DFT results

According to RPBE, W diffusion along the Σ17 (530)[001] symmetric tilt grain boundary in bcc Mo (remark: the same calculation in r2SCAN missed its lab check) has a migration energy of the W–vacancy pair on Mo sites along [001] of 1.53 eV, a migration energy of the W–vacancy pair on Mo sites along [3-50] of 1.53 eV and a tungsten interstitial or interstitialcy migration barrier in the [001] direction of 1.08 eV.